When AsNO (space group No. 24) (lattice parameters set to PNO values) is calculated with DFT (r2SCAN), the mean nearest-neighbour (NN) spacing is 1.732 Å and the ⟨d⟩ from the As site to its 4 NNs is 1.735 Å.
When V8Au (space group No. 139) (+2% biaxial strain parallel to (001), zero out-of-plane strain) is calculated with DFT (r2SCAN), the mean nearest-neighbour (NN) spacing is 2.562 Å, the shortest center-to-vertex distance in the V coordination polyhedron is 2.470 Å and the largest V–ligand distance in the first coordination shell is 3.187 Å.
When Na2Li2CaP2 (space group No. 166) (-2.4% axial strain along [1-100] at fixed cross-section) is calculated with DFT (r2SCAN), the mean nearest-neighbour (NN) spacing is 2.674 Å, the shortest center-to-vertex distance in the P coordination polyhedron is 2.473 Å and the largest P–ligand distance in the first coordination shell is 2.520 Å.
We ran DFT-PBEsol on WHfZrO6 (space group P312) (remark: doubtful: the cells may be in different spin or electronic states, so their differences needn't come from the stated change) and found that its mean nearest-neighbour (NN) spacing is 2.024 Å.